Computed values

crystal & symmetry & theory & result \\
\hline
Co₅Ir & C2/m, No. 12 & r2SCAN & elastic constant C46 -3.5 GPa \\
CsScV₂S₇ & C2, No. 5 & r2SCAN+rVV10 shifted to the HSE06 gap & computed blueshift of the absorption onset from the bandgap 0.28 eV; direct absorption onset at α = 10 μm⁻¹ 2.54 eV; absorption coefficient at 589 nm from direct transitions 0.00 per μm; ideal PCE at 0.5 μm absorber thickness (direct transitions only) 12.7 % \\
ErMg & Pm3̄m, No. 221 & r2SCAN & NN Er–Mg separation 3.26 Å \\
spinel Dy₂CdS₄ & - & r2SCAN+rVV10 & compression modulus 72 GPa \\
Ba₅In₄Te₄Se₇ & Imm2, No. 44 & r2SCAN+rVV10 shifted to the HSE06 gap & refractive index for 589 nm light polarised parallel to the a-axis 3.02; nb(589 nm) 2.88; n (E ∥ c, λ = 589 nm) 2.73 \\
C₄H₈AsOPS₂ & P1̄, No. 2 & r2SCAN+rVV10 shifted to the HSE06 gap & n(589 nm) at 34° from c 1.94; n(589 nm) at 12° from the a axis 1.99; refractive index at 589 nm in a direction 51° from the b axis 2.06 \\
C10H16Cl2N4O3 & P-1 & r2SCAN+rVV10 & me* (8° from [11̄1̄]) 5.7 m₀; electron eff. mass (18° off the (100) normal) 18 m₀ \\
CaIn₂F₈ & C2/m, No. 12 & r2SCAN & r²SCAN energy gap without spin-orbit interaction 5.46 eV \\
La₃AuSi₃ & Imm2, No. 44 & r2SCAN & B 75.7 GPa \\
In₄(P₂S₆)₃ & P2₁/c, No. 14 & r2SCAN + spin-orbit coupling & valence-band spin splitting 0.00 meV; VB spin-splitting coefficient α 0.00 eV Å; spin splitting ΔCB 0.00 meV; spin-splitting coefficient αCB 0.00 eV Å \\
Ta₂TeS₃ & Imm2, No. 44 & r2SCAN+rVV10 & intensity reflection coefficient at 450 nm 29 %; intensity reflection coefficient at 550 nm 28 %; intensity reflection coefficient at 633 nm 22 %; intensity reflection coefficient at 650 nm 21 % \\
PbGaTaO₅ & C2/c, No. 15 & r2SCAN + spin-orbit coupling & SOC-corrected r2SCAN band gap 2.99 eV \\
NbV₃Mn₄ & Pmmm, No. 47 & r2SCAN & Fermi-level density of states 0.59 per eV per atom \\
La₆SnSb₅ & C2/m, No. 12 & r2SCAN+rVV10 & free-carrier plasma frequency 2.40 eV; RMS Fermi velocity 3.73 ×10⁵ m/s; product of electrical resistivity ρ and carrier mean free path λ 34.6 ×10⁻¹⁶ Ω m²; lowest plasma frequency ωp 2.32 eV; largest principal plasma frequency 2.49 eV; ρλ product along the best axis 31.7 ×10⁻¹⁶ Ω m² \\
Y3NiSn3 & C2/m & r2SCAN & Y 4d partial density of states at the Fermi level per eV per Y atom 0.67; Ni 3d partial density of states at the Fermi level per eV per Ni atom 0.48; Sn 5s partial density of states at the Fermi level per eV per Sn atom 0.015; Sn 5p partial density of states at the Fermi level per eV per Sn atom 0.27 \\
Ra₂CuPoO₆ & I4/mmm, No. 139 & r2SCAN+U & convex hull distance ΔE_hull 10 meV/atom; mass per unit volume 9.04 g/cm3; energy of formation including the spin-orbit interaction -1.725 eV/atom \\
Y₆BS₅ & C2/m, No. 12 & r2SCAN & rigidity modulus 61.4 GPa; Young's modulus 151 GPa; negative ratio of transverse to axial strain 0.23; mass per unit volume 4.63 g/cm3; B 92.1 GPa; universal elastic anisotropy (AU) 0.59 \\
KCaGeCl5 & C2/c & r2SCAN+rVV10 & cell volume per atom 29 Å3/atom \\
CsKTlBi & F-43m & r2SCAN+rVV10 & cell volume per atom 38 Å3/atom \\
Ti₃CrPd₁₂ & P4/mmm, No. 123 & r2SCAN & Fermi-level density of states 0.45 per eV per atom \\
Ag₃Te₂Se₄ & C2/m, No. 12 & r2SCAN+rVV10 & free-carrier plasma frequency 3.25 eV; RMS Fermi velocity 5.64 ×10⁵ m/s; product of electrical resistivity ρ and carrier mean free path λ 28.8 ×10⁻¹⁶ Ω m²; lowest plasma frequency ωp 1.36 eV; largest principal plasma frequency 4.95 eV; ρλ product along the best axis 13.4 ×10⁻¹⁶ Ω m² \\
Ba2As3 & P21/c & r2SCAN+rVV10 & cell volume per atom 31 Å3/atom \\
Ag2Au6Sb & Cmmm & r2SCAN & ε1 at 633 nm -21; imaginary relative permittivity (2nk) at 633 nm 12 \\
MnCu8Zn6 & R-3 & r2SCAN & EFG Vzz (Mn) -4.39 ×10²¹ V/m²; EFG asymmetry (Mn) 0.00; Mn NQCC (absolute value) 35.0 MHz; highest NQR transition frequency for Mn 10.5 MHz; EFG Vzz (Zn) -3.45 ×10²¹ V/m²; EFG asymmetry (Zn) 0.81 \\